{"formula": "(0001) surface of fluorinated α-Al₂O₃, 15.3 F atoms/nm²", "case": "ligand transfer F* + AlCl(CH3)2 → CH3* + AlFCl(CH3), which hands CH3 to a top Al atom (originally bonded to 3 O and 3 F; already with 1 CH3 in place of as many F), 1.37 nm² cell", "xc": "ωB97M-V//r2SCAN+rVV10", "remark": "r2SCAN+rVV10 missed its lab check on barriers; a lower path may exist; a surface atom is also pulled from its site; other bonds change too", "activation barrier (from the adsorbed state) [eV]": 1.71, "transition-state energy (relative to the separated reactants) [eV]": 1.22, "reverse barrier (from the adsorbed products) [eV]": 0.85}
{"formula": "O vacancy near the interface of orthorhombic HfO₂(100) on amorphous Al₂O₃", "case": "5.9 Å into the orthorhombic HfO2 from interface 1, at a site bonded to 3 Hf", "xc": "HISS", "remark": "one site in one model; shallow levels aren't counted; the defect moves or rebonds away from this site", "stable charge with the Fermi level at the VBM of orthorhombic HfO2 [e]": 2, "stable charge with the Fermi level at the CBM of orthorhombic HfO2 [e]": -2}